DFT results

Formula & Symmetry & Functional & Result \\
\hline
Ag3O2 & Immm, orthorhombic & r²SCAN & average volume per atom 14.2 A^3/atom \\
ordered Ba0.5Ca0.5Cl2 & P21/c, monoclinic & r2SCAN+rVV10 & calculated minimum vertical gap between the valence and conduction bands 5.74 eV \\
MgSbSm & I4/mmm, tetragonal & r²SCAN & E_f -0.91 eV per atom \\
ordered Na0.5Li0.5N3 & C2/m, monoclinic & r²SCAN & shear modulus G 10 GPa; E 27 GPa \\
B8I6S3Se12 & P63/m, hexagonal & HSE & calculated bandgap energy 2.08 eV \\
Heusler Co2GaMn & - & GGA-PBE & average volume per atom 11.7 A^3/atom \\
AuRb2Se4Ta & Fddd, orthorhombic & GGA-PBE & E_f -0.91 eV per atom \\
B2Na & P6/mmm, hexagonal & GGA-PBE & bulk elastic modulus 91 GPa \\
Cs3H6In & I4/m, tetragonal & r²SCAN & crystal density 3.96 g/cc; cohesive energy per atom 2.02 eV per atom \\
F6RbRu & R-3m, rhombohedral & r²SCAN & net magnetization 0.00 Bohr magnetons per atom \\
Fe3LiO5 & P21, monoclinic & r²SCAN & maximum local magnetic moment 3.49 μ_B; magnetisation μ0M 0.00 T; energy change from FM to the most stable non-FM ordering -421 meV per magnetic atom \\
MnCo & Pm-3m & r²SCAN & crystal density 7.67 g/cc; cohesive energy per atom 3.97 eV per atom \\